PBE run on TaNbO5 (Pm), -1.5% uniaxial strain along [001] finished: average volume per atom = 14.0 Å³ per atom
r²SCAN run on Sn2Ge3SiN8 (C2/m) (remark: doubtful: it includes the strain energy of another functional's geometry) finished: E_form = -0.12 eV per atom